Q: What does HSE06 ΔSCF on r2SCAN geometries give for a Ga atom (with a share of the trapped electrons; neighbours O at 1.83, 1.90 and 1.95 Å; nearest metal Ga at 2.43 Å; 3.82 Å from the defect) at interstitial H (charge -1; as a hydroxyl; nearest metals Ga at 2.4 Å, Ga at 2.5 Å, Ga at 2.8 Å, Ga at 3.0 Å and Ga at 3.2 Å) in Ga-Zn-O in the amorphous phase (Ga:Zn at. ratio 5:1) (remark: not checked against measurements; a learned potential made the glass; metals trap two of the electrons; includes a lasting rearrangement of the glass; without the cell's charged background, about 0.2 eV higher per unit of positive charge)?
A: The gallium 2p core-level binding energy minus its mean value in the film without defects is -1.06 eV.

Task: estimate the RPBE on PBEsol geometries result for Os solute substituting for W at the 71° mixed dislocation with Burgers vector 1/2⟨111⟩ in W (Im-3m) (1/2⟨111⟩(110) slip system, dislocation line along ⟨111⟩, one defect every 8.2 Å along the dislocation) (remark: the same calculation in r2SCAN missed its lab check).
Answer: dislocation binding energy E_b (E_b > 0 means attraction) 0.95 eV

Q: What does G0W0@ωB97X-D3(BJ)//ωB97X-D3(BJ) give for gaseous SiFCl2 (name: dichlorofluorosilyl radical) (remark: not checked against measurements)?
A: The BE of occupied level 13 (levels counted from the highest, degeneracies grouped) is 25.8 eV, the BE of occupied level 14 (levels counted from the highest, degeneracies grouped) is 26.5 eV and the BE of occupied level 15 (levels counted from the highest, degeneracies grouped) is 37.8 eV.

Q: What does r2SCAN meta-GGA give for a nitrogen dopant on an oxygen site (N_O) in cuprite Cu2O (total spin moment of 1 μB in the 0 charge state and 0 μB in the -1 charge state) (remark: such barriers missed their lab check, and real ones can be far lower)?
A: The electron capture barrier E_b (classical, CCD, initial charge state q = 0) is 1.04 eV, the electron capture barrier from Marcus theory (initial charge state 0) is 1.11 eV and the Marcus barrier height for hole trapping at the defect with charge -1 is 0.29 eV.

Task: estimate the rev-vdW-DF2 result for oxygen adatom on C2H5-precovered ruthenium (0001) (4.9 × 10¹⁴ C2H5 per cm²) (cell cross-section 1.02 nm^2) (remark: the layer has a lower arrangement that the search missed; the search may have missed a lower arrangement of the layer).
Answer: d_min(O–Ru), adsorbate O to surface Ru 1.98 Å

Task: estimate the transition-state theory on RPBE//r2SCAN+rVV10 result for the etch step (*Ge)(*GeH)2Ge• + CHF3(g) → (*Ge)(*GeH)2GeF + CHF2(g) (the dangling bond taking F from CHF3) on Ge(110), with one H on each top Ge atom (1.36 nm² cell) (remark: r2SCAN+rVV10 missed its lab check on barriers; semilocal DFT tends to lower or remove radicals' barriers).
Answer: common logarithm of the rate in s⁻¹ per empty site for crossing the barrier from the gas at 1 Torr and 25 °C -20.4, common logarithm of the rate in s⁻¹ per empty site for crossing the barrier from the gas at 1 Torr and 250 °C -10.3 and common logarithm of the rate in s⁻¹ per empty site for crossing the barrier from the gas at 1 Torr and 600 °C -4.6

Q: What does RPBE give for diffusion of the pair of substitutional S and a vacancy on Si sites along the coincidence interface of tetragonal WSi2(110) with Ta-terminated WC-type TaN(0001) (commensurate 4:9 interface supercell, rotated 0.2°, TaN strained 3.1%/2.3%) (remark: the same calculation in r2SCAN missed its lab check; an idealized interface)?
A: The segregation energy relative to the same defect in bulk WSi2 (negative = favourable) is -1.93 eV.

Q: What does ωB97M-V/C-PCM//B3LYP-D4 give for the aqueous cleavage of the Si-Ge bond of SiH2-Ge on an edge of a ten-atom cage cut from silicon and capped with H, as on a (100) face, with Si elsewhere (a cluster model of SiGe) by HF2⁻ (3 additional explicit water molecules, 1 M etchant, associative mechanism) (remark: this method missed its lab check; no saddle was found, so a constrained structure stands in for it)?
A: The relative free energy of TS2 at 25 °C (Si-Ge cleavage, separated reactants taken as zero) is 71.0 kJ/mol.